{"formula": "CdGa4As4S", "sg": "Cm", "xc": "r2SCAN+rVV10", "E_f [eV atom⁻¹]": -0.5}
{"formula": "Ba2Co(SeO3)3", "sg": "P-1", "xc": "r2SCAN+U", "thermal-conductivity-weighted median phonon mean free path Λ_50 at 300 K (Boltzmann transport, r2SCAN with Hubbard U) [nm]": 17.7, "four-phonon contribution to the total scattering rate of heat-carrying phonons at 300 K (BTE, r2SCAN+U) [%]": 19.8}